DFT results

1. bixbyite In2O3, technetium on the indium site, charge state +2, S = 1, In site with 6 O neighbors at 2.19 Å on average, approximate C2 symmetry: HSE06 hybrid DFT total net spin on indium atoms 0.05 electrons, total net spin on oxygen atoms 0.38 electrons, total net spin on technetium atoms 1.57 electrons